Calculated properties

Compound	Symmetry	System	Functional	Remark	Result
amorphous SiO2 with 4.1 OH per nm², carrying the product of O-H* + Ru(tmm)(CO)3 → O-Ru(CO)3(tmm·H)*	-	H2 adsorbed, 1.45 nm² cell	HSE06-D3(BJ)//r2SCAN+rVV10	not checked against measurements; one patch of a glass that a learned potential made; the slab has a lower form	E<sub>ads</sub> of the molecule (negative = bound) -0.11 eV
C	Fd-3m	Cd on C's site, charge +1, 3 unpaired electrons, no free-carrier scattering, 1e20 defects/cm³	HSE06 (partly with r2SCAN force constants) + T-matrix and Boltzmann transport	the same calculation in r2SCAN missed its lab check on dopants that give free carriers; leaves out scattering by the defect's spin or reorientation; from a small supercell, whose images affect the defect strongly	average inverse relaxation time for phonon-defect scattering at 4 THz (mass term only) 4.9 ns⁻¹; average inverse relaxation time for phonon-defect scattering at 6 THz (mass term only) 72 ns⁻¹; average inverse relaxation time for phonon-defect scattering at 8 THz (mass term only) 920 ns⁻¹; average inverse relaxation time for phonon-defect scattering at 12 THz (mass term only) 120 ns⁻¹; average inverse relaxation time for phonon-defect scattering at 16 THz (mass term only) 63 ns⁻¹; average inverse relaxation time for phonon-defect scattering at 24 THz (mass term only) 75 ns⁻¹
MoOBr<sub>2</sub>/Mo(321) adsorption system	-	-	RPBE//rev-vdW-DF2	the same calculation in rev-vdW-DF2 missed its lab check; a pose with a barely broken bond is lower; some starts fell apart, so it may be short-lived	E<sub>ad</sub> (negative = bound) -4.54 eV; formation energy relative to Mo(s), HBr(g), H<sub>2</sub>O(g) and H<sub>2</sub>(g) -4.13 eV
perovskite-phase KNbO<sub>3</sub>	-	P4mm phase, (001) film, biaxial strain of -2%, a ≤ b in pseudocubic notation	GGA-PBEsol	not checked against measurements	avg. Nb polar shift ∥ a 0.000 Å; average polar displacement of Nb along b 0.000 Å; average polar displacement of Nb along c 0.206 Å